Computed values

Task: estimate the PET-MAD-S 1.6 (machine-learned potential) result for Cu2ZnI4 (I-42m).
Answer: V/N 31.0 Å3/atom

Task: estimate the DFT-PBEsol result for monoclinic Sr$_{2}$Pd$_{2}$CuGe$_{3}$ (Pm).
Answer: V/N 20.4 Å3/atom

Q: What does SG4 give for tetragonal Ta$_{5}$TiIn$_{2}$ (I4/mmm)?
A: The V/N is 18.2 Å3/atom.

Task: estimate the optB88-vdW result for rhombohedral Ta$_{5}$Nb (R$\bar{3}$m).
Answer: V/N 18.8 Å3/atom

Task: estimate the DFT (LDA) result for KNaSrCaBr6 (R3).
Answer: V/N 32.1 Å3/atom

Q: What does SevenNet-l3i5 (machine-learned potential) give for tetragonal DyAgCu$_{4}$ (I$\bar{4}$m2)?
A: The V/N is 15.2 Å3/atom.

Task: estimate the DFT (r2SCAN) result for tetragonal Ta$_{2}$Co$_{2}$Al (P4/mbm).
Answer: V/N 14.2 Å3/atom

Task: estimate the DFT (r2SCAN) result for tetragonal TiAg$_{5}$ (P4/mmm).
Answer: V/N 17.1 Å3/atom